Computed values

Formula	Symmetry	Case	Functional	Remark	Substitution energy [eV]
Ge3N8Si3	No. 143	substitutional tin on the germanium site (site 1 of 2), 1 out of 6	LAK	doubtful: it includes the strain energy of another functional's geometry	1.13
Br6Li2RbSb	No. 148	substitutional lead on the antimony site, 1 out of 4	MACE-MPA-0 (machine-learned potential)	-	-0.38
ZrSn3S6Se2	P3m1	As substituting for Se (next to 3 Zr), 1 in 6	LDA	doubtful: it includes the strain energy of another functional's geometry	2.07
AuInPd2	No. 123	substitutional cadmium on the gold site, 1 out of 8	HSE06	-	-0.21
Co8Ta3W	No. 156	substitutional titanium on the tantalum site (next to 12 Co, 1 Ta and 3 W), 1 out of 9	MACE-MPA-0 (machine-learned potential)	-	-0.17
ScNi6Si6	P-31m	Mn substituting for Ni, 1 in 18	PBEsol	-	0.37
CoB	I41/amd	Ni substituting for Co, 1 in 16	HSE06	doubtful: it includes the strain energy of another functional's geometry	-0.48
1T-SiTe2	No. 164	substitutional niobium on the silicon site, 1 out of 18	rVV10	-	-0.88
Ba2Ge3Mg6	No. 157	substitutional silicon on the germanium site, 1 out of 9	HSE06	-	0.45
AlVO4	C2/m	Sn substituting for V, 1 in 6	WC	doubtful: it includes the strain energy of another functional's geometry	6.10
Ge2Sn	No. 141	substitutional indium on the tin site, 1 out of 10	SevenNet-l3i5 (machine-learned potential)	-	0.23
CsH2I	No. 59	substitutional sulfur on the iodine site, 1 out of 8	PBEsol+D3(BJ)	doubtful: it includes the strain energy of another functional's geometry	2.88
chalcopyrite CdSnAs2	I-42d	Bi substituting for Sn, 1 in 8	PBEsol	-	1.05
BaH4I2O2	No. 15	substitutional tellurium on the iodine site, 1 out of 8	r2SCAN+rVV10	doubtful: it includes the strain energy of another functional's geometry	2.55
SeTa2	No. 129	substitutional nitrogen on the selenium site, 1 out of 8	HSE06	doubtful: it includes the strain energy of another functional's geometry	0.02
Ni10Sn3	P63/m	In substituting for Sn, 1 in 6	LDA	doubtful: it includes the strain energy of another functional's geometry	0.37